Crystal  Space group  Case  Method  Result
iron digermanide  #123  -  MACE-MPA-0 (machine-learned potential)  elastic constant C44 63.81 GPa; Hill-averaged Poisson ratio 0.300; polycrystalline longitudinal elastic wave velocity v_l 5.385 km/s; v_t (polycrystal) 2.878 km/s; Debye temperature derived from elastic moduli 392.7 K
HfNb3O8  #12  -  PBEsol  DOS within ~0.4 eV of E_F 0.539 states/eV per atom
In6P5Sb  #8  uniaxial [100] strain of +0.5%  PBEsol  a-axis lattice constant 18.53 Å; lattice parameter b 4.218 Å; c lattice constant 8.466 Å; density ρ 4.980 g/cc; mean nearest-neighbor separation 2.566 Å; minimum first-shell distance around P 2.539 Å
chromium disilicide  #225  -  PBE  softest optical mode frequency at q = 0 (negative if unstable) 258.3 cm-1
L12 PtPd3  -  -  PBE  density ρ 13.94 g/cc; mean nearest-neighbor separation 2.788 Å; a-axis lattice constant 3.942 Å; mean Pt-site bond distance (CN = 12) 2.788 Å
ZnSnO2  #99  under 2 GPa pressure  r2SCAN+rVV10  calculated minimum vertical band gap 1.790 eV
KNa2BN2  #139  -  PBEsol  formation energy from the elements -0.5 eV per atom
CoFeN2  P-4m2  +2.4% biaxial strain in the (001) plane, other dimensions held  PBEsol  softest optical mode frequency at q = 0 (negative if unstable) 146.9 cm-1